| formula | space group | case | theory | result |
|---|---|---|---|---|
| orthorhombic Y4GeBiSe2 | Imma, no. 74 | -1% biaxial strain in the (001) plane | r2SCAN meta-GGA | lattice parameter a 8.325 Å; unit-cell edge length b 8.357 Å; lattice constant c 11.96 Å; density ρ 6.346 g/cm^3; average nearest-neighbour interatomic distance 2.918 Å; minimum first-shell distance around Y 2.885 Å |
| Ag2PdF3Br | Amm2 | on the lattice of K2PdF3Br | HSE06 hybrid DFT | theoretical E_gap 2.29 eV |